Simulation summary

Formula, System, Functional, Shortest Ga–C bond length (central atom to ligand) [Å], Center-to-ligand d_max(Ga–C) [Å], C–Ga–C angle [°]
gaseous GaMeEt⁺, "singlet, cation of: ethyl(methyl)gallium", ωB97X-D3(BJ), 1.908, 1.919, 179
gaseous GaMe(nBu)⁺, "singlet, cation of: butyl(methyl)gallium", ωB97X-D3(BJ), 1.914, 1.925, 172